Computed values

When MnFe6ZnC (I-4m2) is calculated with r2SCAN, the density is 7.49 g/cm³, the ΔE vs. competing phases is 119 meV per atom, the cohesive energy is 4.39 eV per atom and the Fermi-level density of states is 0.43 per eV per atom.
When CsInI2 (R-3m) is calculated with r2SCAN+rVV10, the density is 4.30 g/cm³, the ΔE vs. competing phases is 73 meV per atom and the cohesive energy is 2.67 eV per atom.